pyrochlore In₂Ge₂O₇ by HSE06 hybrid DFT -> calculated electronic band gap 3.06 eV; vs experiment: In2Ge2O7 (C2/m): band gap = 4.43 eV
AgTa3O8 (Ibam) by r2SCAN meta-GGA -> calculated electronic band gap 2.50 eV
SrGaAsO (No. 186) by HSE06 hybrid DFT -> calculated electronic band gap 2.15 eV
Tl₂VF₄ (No. 139) by r2SCAN meta-GGA -> calculated electronic band gap 0.27 eV